[DFT (r2SCAN)] Cu8Ge2Si in No. 71: Cu 3d PDOS at EF (states/eV/Cu atom) = 0.084, Ge 4s PDOS at EF (states/eV/Ge atom) = 0.062, Ge 4p PDOS at EF (states/eV/Ge atom) = 0.35, Si 3p PDOS at EF (states/eV/Si atom) = 0.30
[DFT (r2SCAN)] AgBiCr2O8 in P-3m1: formation energy = -1.5 eV per atom
[r2SCAN+rVV10] In2Rb4S5 in No. 2: effective mass of electrons = 0.35 mₑ
[DFT (r2SCAN)] Y3Sn4 in Cmcm: plasma energy ħω_p = 2.87 eV, Fermi-surface rms average of vF = 5.16 ×10⁵ m/s, λ × ρ0 = 32.3 ×10⁻¹⁶ Ω m², smallest intraband plasma frequency = 2.48 eV, maximum plasma frequency = 3.16 eV, resistivity × MFP along the best axis = 27.2 ×10⁻¹⁶ Ω m²
[hybrid DFT (HSE06)] Ga2GeO5 in No. 58: computed energy gap = 4.5 eV
[r2SCAN+rVV10] Rh2CaBaGe2 in No. 99: avg. Bader vol. (Ba) = 32.7 Å3, avg. Bader vol. (Ca) = 17.8 Å3, avg. Bader vol. (Rh) = 19.1 Å3, avg. Bader vol. (Ge) = 27.3 Å3
[r2SCAN+rVV10] C6H6CdINO3 in No. 2: mean Bader charge on nitrogen atoms = -1.35 e, mean Bader charge on hydrogen atoms = 0.28 e, mean Bader charge on cadmium atoms = 1.19 e, mean Bader charge on carbon atoms = 0.46 e, mean Bader charge on oxygen atoms = -1.24 e, mean Bader charge on iodine atoms = -0.51 e
[r2SCAN+SOC] SrIn2O4 in Pnma: valence-band spin splitting = 0.00 meV, k-linear spin-splitting coefficient of the valence band = 0.00 eV Å, conduction-band spin splitting = 0.00 meV, conduction-band spin-splitting coefficient α = 0.00 eV Å
[DFT (r2SCAN)] MoNbSi in No. 189: Nb 4d PDOS at EF (states/eV/Nb atom) = 0.29, Mo 4d PDOS at EF (states/eV/Mo atom) = 0.65, Si 3p PDOS at EF (states/eV/Si atom) = 0.090
[DFT (r2SCAN)] CrBi4S7 in No. 12: electronic density of states N(EF) with SO coupling = 0.10 per eV per atom
[r2SCAN+SOC] Ag2Mo2O11Se2 in No. 15: valence-band spin splitting = 0.00 meV, k-linear spin-splitting coefficient of the valence band = 0.00 eV Å, conduction-band spin splitting = 0.00 meV, conduction-band spin-splitting coefficient α = 0.00 eV Å
[r2SCAN+rVV10] Gd2NBr3 in No. 2: magnetic moment = 0.0 Bohr magnetons per atom
[r2SCAN+U+rVV10] Mn2TlLiCl6 in No. 15: avg. Bader vol. (Li) = 3.6 Å3, avg. Bader vol. (Tl) = 30.4 Å3, avg. Bader vol. (Mn) = 14.3 Å3, avg. Bader vol. (Cl) = 34.4 Å3
[DFT (r2SCAN)] AuSc2Si2 in No. 127: formation energy = -0.8 eV per atom
[DFT (r2SCAN)] Bi2SnInAu4 in No. 74: lightness (L*) = 92, colour parameter a* = 0.00, CIELAB b* = -1, C* = 1
[DFT (r2SCAN)] Ni2Hf4AsP in No. 6: interband ε2 at 0.5 eV = 56, interband ε2 at 0.75 eV = 49, interband ε2 at 1 eV = 34, interband ε2 at 1.25 eV = 22, interband ε2 at 1.5 eV = 16, interband ε2 at 2 eV = 14